DFT results

formula & symmetry & case & theory & remark & result \\
\hline
MnGe$_7$O$_{16}$ & Cmmm, orthorhombic & temperature: 300 & r2SCAN & without scattering by spins & κ$_L$ along the highest-κ direction at 300 K (r2SCAN, BTE) 45.88 W/(m K); Tr(κ$_L$)/3 of the isotopically pure material at 300 K (BTE, r2SCAN functional) 40.07 W/(m K); lattice thermal conductivity κ$_a$ at 300 K from r2SCAN BTE calculations 35.46 W/(m K); lattice contribution to the thermal conductivity along b at 300 K (Boltzmann transport, r2SCAN meta-GGA) 33.76 W/(m K); lattice contribution to the c-axis thermal conductivity at 300 K from Boltzmann transport theory at the r2SCAN level 45.88 W/(m K) \\
W$_2$TaTlSe$_6$ & P-62m, hexagonal & temperature: 300 & r2SCAN+rVV10 & - & κ$_L$ along the highest-κ direction at 300 K (r2SCAN, BTE) 7.48 W/(m K); Tr(κ$_L$)/3 of the isotopically pure material at 300 K (BTE, r2SCAN functional) 5.43 W/(m K); r2SCAN BTE 4ph share of heat-carrying phonon scattering at T = 300 K 12.1 %; phonon mean free path at 50% cumulative lattice thermal conductivity at 300 K (BTE, r2SCAN) 29.1 nm; lattice thermal conductivity κ$_a$ at 300 K from r2SCAN BTE calculations 7.48 W/(m K); lattice contribution to the thermal conductivity along b at 300 K (Boltzmann transport, r2SCAN meta-GGA) 7.48 W/(m K) \\
LaPb$_4$TlSe$_6$ & I4$_1$/amd, tetragonal & temperature: 300 & r2SCAN+rVV10 & - & κ$_L$ along the highest-κ direction at 300 K (r2SCAN, BTE) 1.17 W/(m K); Tr(κ$_L$)/3 of the isotopically pure material at 300 K (BTE, r2SCAN functional) 1.05 W/(m K); r2SCAN BTE 4ph share of heat-carrying phonon scattering at T = 300 K 16.1 %; phonon mean free path at 50% cumulative lattice thermal conductivity at 300 K (BTE, r2SCAN) 3.6 nm; lattice thermal conductivity κ$_a$ at 300 K from r2SCAN BTE calculations 1.17 W/(m K); lattice contribution to the thermal conductivity along b at 300 K (Boltzmann transport, r2SCAN meta-GGA) 1.17 W/(m K) \\
V$_4$BeSe$_7$S & R3m, rhombohedral & temperature: 300 & r2SCAN & without scattering by spins & κ$_L$ along the highest-κ direction at 300 K (r2SCAN, BTE) 10.05 W/(m K); Tr(κ$_L$)/3 of the isotopically pure material at 300 K (BTE, r2SCAN functional) 10.07 W/(m K); lattice thermal conductivity κ$_a$ at 300 K from r2SCAN BTE calculations 9.82 W/(m K); lattice contribution to the thermal conductivity along b at 300 K (Boltzmann transport, r2SCAN meta-GGA) 9.82 W/(m K); lattice contribution to the c-axis thermal conductivity at 300 K from Boltzmann transport theory at the r2SCAN level 10.05 W/(m K) \\
SnZn$_4$P$_4$ & P-4m2, tetragonal & temperature: 300 & r2SCAN & - & κ$_L$ along the highest-κ direction at 300 K (r2SCAN, BTE) 4.47 W/(m K); Tr(κ$_L$)/3 of the isotopically pure material at 300 K (BTE, r2SCAN functional) 4.28 W/(m K); r2SCAN BTE 4ph share of heat-carrying phonon scattering at T = 300 K 10.5 %; phonon mean free path at 50% cumulative lattice thermal conductivity at 300 K (BTE, r2SCAN) 78.6 nm; lattice thermal conductivity κ$_a$ at 300 K from r2SCAN BTE calculations 4.47 W/(m K); lattice contribution to the thermal conductivity along b at 300 K (Boltzmann transport, r2SCAN meta-GGA) 4.47 W/(m K) \\
cristobalite-type BAsO4 & I-4 & temperature: 300 & r2SCAN & - & κ$_L$ along the highest-κ direction at 300 K (r2SCAN, BTE) 45.13 W/(m K); Tr(κ$_L$)/3 of the isotopically pure material at 300 K (BTE, r2SCAN functional) 42.71 W/(m K); r2SCAN BTE 4ph share of heat-carrying phonon scattering at T = 300 K 10.3 %; phonon mean free path at 50% cumulative lattice thermal conductivity at 300 K (BTE, r2SCAN) 81.8 nm; lattice thermal conductivity κ$_a$ at 300 K from r2SCAN BTE calculations 45.13 W/(m K); lattice contribution to the thermal conductivity along b at 300 K (Boltzmann transport, r2SCAN meta-GGA) 45.13 W/(m K) \\
Cu3TaTe3S & R3m & temperature: 300 & r2SCAN+rVV10 & - & κ$_L$ along the highest-κ direction at 300 K (r2SCAN, BTE) 5.16 W/(m K); Tr(κ$_L$)/3 of the isotopically pure material at 300 K (BTE, r2SCAN functional) 5.23 W/(m K); r2SCAN BTE 4ph share of heat-carrying phonon scattering at T = 300 K 8.7 %; phonon mean free path at 50% cumulative lattice thermal conductivity at 300 K (BTE, r2SCAN) 86.9 nm; lattice thermal conductivity κ$_a$ at 300 K from r2SCAN BTE calculations 5.16 W/(m K); lattice contribution to the thermal conductivity along b at 300 K (Boltzmann transport, r2SCAN meta-GGA) 5.16 W/(m K) \\
LaOSe & Cmce, orthorhombic & temperature: 300 & r2SCAN & - & κ$_L$ along the highest-κ direction at 300 K (r2SCAN, BTE) 3.52 W/(m K); Tr(κ$_L$)/3 of the isotopically pure material at 300 K (BTE, r2SCAN functional) 2.88 W/(m K); r2SCAN BTE 4ph share of heat-carrying phonon scattering at T = 300 K 8.3 %; phonon mean free path at 50% cumulative lattice thermal conductivity at 300 K (BTE, r2SCAN) 8.0 nm; lattice thermal conductivity κ$_a$ at 300 K from r2SCAN BTE calculations 1.70 W/(m K); lattice contribution to the thermal conductivity along b at 300 K (Boltzmann transport, r2SCAN meta-GGA) 3.52 W/(m K) \\
BeSiSb$_2$ & I-42d, tetragonal & temperature: 300 & r2SCAN+rVV10 & - & κ$_L$ along the highest-κ direction at 300 K (r2SCAN, BTE) 82.01 W/(m K); Tr(κ$_L$)/3 of the isotopically pure material at 300 K (BTE, r2SCAN functional) 89.57 W/(m K); r2SCAN BTE 4ph share of heat-carrying phonon scattering at T = 300 K 18.4 %; phonon mean free path at 50% cumulative lattice thermal conductivity at 300 K (BTE, r2SCAN) 308.6 nm; lattice thermal conductivity κ$_a$ at 300 K from r2SCAN BTE calculations 82.01 W/(m K); lattice contribution to the thermal conductivity along b at 300 K (Boltzmann transport, r2SCAN meta-GGA) 82.01 W/(m K) \\
SnGe$_3$O$_8$ & Immm, orthorhombic & - & r2SCAN & - & κ$_L$ along the highest-κ direction at 300 K (r2SCAN, BTE) 29.41 W/(m K); lattice thermal conductivity enhancement on isotopic purification at 300 K (r2SCAN) 3.7 % \\
ScAl7N8 & Cm & - & r2SCAN & - & κ$_L$ along the highest-κ direction at 300 K (r2SCAN, BTE) 105.44 W/(m K) \\
stannite-type ZnCu$_2$SiTe$_4$ & - & temperature: 300 & r2SCAN & - & κ$_L$ along the highest-κ direction at 300 K (r2SCAN, BTE) 9.24 W/(m K); Tr(κ$_L$)/3 of the isotopically pure material at 300 K (BTE, r2SCAN functional) 8.83 W/(m K); r2SCAN BTE 4ph share of heat-carrying phonon scattering at T = 300 K 15.3 %; phonon mean free path at 50% cumulative lattice thermal conductivity at 300 K (BTE, r2SCAN) 140.3 nm; lattice thermal conductivity κ$_a$ at 300 K from r2SCAN BTE calculations 9.24 W/(m K); lattice contribution to the thermal conductivity along b at 300 K (Boltzmann transport, r2SCAN meta-GGA) 9.24 W/(m K) \\